At the r²SCAN with a full core hole level, an O atom (neighbours Ga at 1.99 Å (which has 5 O), Zn at 1.99 Å (4 O), Ga at 2.02 Å (5 O), Zn at 2.13 Å (4 O)) in amorphous ternary oxide containing gallium and zinc in a mole ratio of 2 to 1 (sample 4, generated by quenching, no defect introduced, smeared by 1 eV, energy axis anchored to the peak position measured for ZnO) (remark: such values missed their lab check; a learned potential made the glass) shows a X-ray absorption onset E_onset at the O K edge (0.25 Mb criterion) of 532.47 eV, a normalized first moment of the O K-edge XAS spectrum over 528–548 eV of 538.65 eV, a position of the 1st of 2 absorption peaks at the O K edge of 534.3 eV and an absorption peak position E_peak at the O K edge (peak 2 of 2) of 543.7 eV.

At the LAK with a full core hole on r²SCAN geometries level, a random O atom in amorphous In-Ga-Zn-O (In:Ga:Zn = 2:1:1) (defectless) (remark: such values missed their lab check; a learned potential made the glass) shows a site-averaged O K-edge XANES onset energy (64 sites, 0.25 Mb cross-section criterion, 1 eV broadening, energy scale aligned with the measured ZnO peak) of 531.83 eV, a photon energy at which the O K-edge absorption cross-section rises to 0.25 Mb (lowest of 64 sites, 1 eV broadening, calibrated on the experimental ZnO peak) of 530.79 eV, an upper end of the range of oxygen K-edge onsets across 64 sites (defined at 0.25 Mb, 1 eV spectral broadening, energy axis calibrated with the measured ZnO peak) of 533.04 eV, a 1σ scatter of the O K-edge XAS onset over 64 sites of 0.44 eV, an average O K-edge XAS onset for the 7 atoms with 2 In and 1 Ga nearest neighbors (σ_abs = 0.25 Mb, 1 eV broadening, calibrated against the measured peak of ZnO) of 531.84 eV and a mean O K-edge absorption onset over the 8 sites bonded to 2 In, 1 Ga and 1 Zn (cross-section threshold 0.25 Mb, 1 eV broadening, calibrated to the measured ZnO peak) of 531.98 eV.

According to r²SCAN with half a core hole, an O atom (neighbours Ga at 1.85 Å (which has 5 O), Ga at 1.89 Å (5 O), In at 2.28 Å (5 O)) in amorphous In-Ga oxide (In:Ga = 1:2) (defect-free, quenched sample 3, 1 eV broadening, energy scale calibrated to ZnO's measured peak) (remark: such values missed their lab check; a learned potential made the glass) has a X-ray absorption onset E_onset at the O K edge (0.25 Mb criterion) of 532.54 eV, a normalized first moment of the O K-edge XAS spectrum over 528–548 eV of 539.09 eV, a position of the 1st of 3 absorption peaks at the O K edge of 536.0 eV, an absorption peak position E_peak at the O K edge (peak 2 of 3) of 538.2 eV and an O K-edge photoabsorption peak location (no. 3 of 3) of 544.3 eV.

At the r²SCAN with half a core hole level, an O atom (neighbours Zn at 1.96 Å (which has 4 O), Zn at 1.98 Å (4 O), Zn at 2.03 Å (4 O), In at 2.20 Å (5 O); 2.44 Å from the defect) at an O vacancy (charge 0; the missing O was bonded to 2 In and 2 Zn; nearest metals In at 1.6 Å, In at 1.9 Å, Zn at 2.3 Å, Zn at 2.7 Å and Zn at 2.9 Å) in amorphous In-Ga-Zn-O (In:Ga:Zn = 5:1:6) (broadening of 1 eV, energy axis shifted so the ZnO peak matches experiment) (remark: such values missed their lab check; a learned potential made the glass) shows a X-ray absorption onset E_onset at the O K edge (0.25 Mb criterion) of 531.88 eV, a normalized first moment of the O K-edge XAS spectrum over 528–548 eV of 538.34 eV and an O K-edge absorption peak energy (single peak) of 535.5 eV.

According to LAK with a full core hole on r²SCAN geometries, an O atom (neighbours Ga at 1.83 Å (which has 4 O), Ga at 1.91 Å (4 O), Zn at 2.00 Å (5 O); 2.59 Å from the defect) at an O vacancy (charge 0; the missing O was bonded to 3 Ga; nearest metals Ga at 1.5 Å, Ga at 1.8 Å, Ga at 2.4 Å, Zn at 3.2 Å and Ga at 3.5 Å) in amorphous ternary oxide containing gallium and zinc in a mole ratio of 5 to 1 (broadening of 1 eV, energy axis shifted so the ZnO peak matches experiment) (remark: such values missed their lab check; a learned potential made the glass) has a X-ray absorption onset E_onset at the O K edge (0.25 Mb criterion) of 531.94 eV, a normalized first moment of the O K-edge XAS spectrum over 528–548 eV of 538.55 eV, a position of the 1st of 5 absorption peaks at the O K edge of 535.2 eV, an absorption peak position E_peak at the O K edge (peak 2 of 5) of 538.0 eV, an O K-edge photoabsorption peak location (no. 3 of 5) of 540.5 eV and an energy of the 4th of 5 peaks in the oxygen K-edge X-ray absorption spectrum of 542.7 eV.

According to r²SCAN with a full core hole, an O atom (neighbours Zn at 1.93 Å (which has 4 O), Zn at 2.09 Å (4 O), In at 2.18 Å (4 O), In at 2.23 Å (6 O); 3.15 Å from the defect) at an O vacancy (charge 0; the missing O was bonded to 2 In and 1 Ga; nearest metals In at 1.7 Å, In at 1.8 Å, Ga at 2.4 Å, Ga at 3.5 Å and In at 3.7 Å) in amorphous phase of InGaZnO4 (270 K/ps quench) (broadening of 1 eV, energy axis shifted so the ZnO peak matches experiment) (remark: such values missed their lab check; a learned potential made the glass; includes a lasting rearrangement of the glass) has a X-ray absorption onset E_onset at the O K edge (0.25 Mb criterion) of 531.38 eV, a normalized first moment of the O K-edge XAS spectrum over 528–548 eV of 538.33 eV, a position of the 1st of 4 absorption peaks at the O K edge of 533.8 eV, an absorption peak position E_peak at the O K edge (peak 2 of 4) of 538.0 eV, an O K-edge photoabsorption peak location (no. 3 of 4) of 541.5 eV and an energy of the 4th of 4 peaks in the oxygen K-edge X-ray absorption spectrum of 545.4 eV.

According to r²SCAN with half a core hole, an O atom (neighbours Ga at 1.84 Å (which has 4 O), Zn at 2.03 Å (4 O), In at 2.17 Å (6 O), In at 2.20 Å (6 O)) in amorphous In-Ga-Zn-O (In:Ga:Zn = 2:1:3) (sample 3, generated by quenching, no defect introduced, smeared by 1 eV, energy axis anchored to the peak position measured for ZnO) (remark: such values missed their lab check; a learned potential made the glass) has a X-ray absorption onset E_onset at the O K edge (0.25 Mb criterion) of 532.42 eV, a normalized first moment of the O K-edge XAS spectrum over 528–548 eV of 539.18 eV, a position of the 1st of 3 absorption peaks at the O K edge of 534.3 eV, an absorption peak position E_peak at the O K edge (peak 2 of 3) of 537.9 eV and an O K-edge photoabsorption peak location (no. 3 of 3) of 544.4 eV.

According to r²SCAN with half a core hole, an O atom (neighbours Zn at 1.84 Å (which has 4 O), Zn at 1.96 Å (4 O), Zn at 2.00 Å (5 O), In at 2.54 Å (5 O)) in amorphous ternary oxide containing indium and zinc in a mole ratio of 1 to 5 (sample 2, generated by quenching, no defect introduced, smeared by 1 eV, energy axis anchored to the peak position measured for ZnO) (remark: such values missed their lab check; a learned potential made the glass) has a X-ray absorption onset E_onset at the O K edge (0.25 Mb criterion) of 531.37 eV, a normalized first moment of the O K-edge XAS spectrum over 528–548 eV of 538.77 eV, a position of the 1st of 4 absorption peaks at the O K edge of 533.7 eV, an absorption peak position E_peak at the O K edge (peak 2 of 4) of 537.2 eV, an O K-edge photoabsorption peak location (no. 3 of 4) of 541.7 eV and an energy of the 4th of 4 peaks in the oxygen K-edge X-ray absorption spectrum of 546.3 eV.